DFT results

r²SCAN+rVV10 run on BaSe₂S [No. 9] finished: mean Bader charge (Ba) = 1.47 e, mean Bader charge (Se) = -0.48 e, mean Bader charge (S) = -0.51 e
r²SCAN+rVV10 run on C₁₀H₁₄Cl₃NO₅ [No. 4] finished: electron mass (at 2° from a) = 5.6 m_e, electron mass (along b) = 9.7 m_e, electron mass (at 2° from the normal to the ab plane) = 16 m_e
HSE run on C10H12BrNO4 [P-1] finished: theoretical band gap = 4.1 eV
r²SCAN run on Al₂Pt₂Co₂MnTi [No. 115] finished: plasma frequency = 3.38 eV, rms Fermi velocity = 4.84 ×10⁵ m/s, resistivity times mean free path = 22.2 ×10⁻¹⁶ Ω m², lowest plasma frequency = 3.06 eV, highest plasma frequency = 3.54 eV, resistivity times mean free path along best axis = 21.3 ×10⁻¹⁶ Ω m²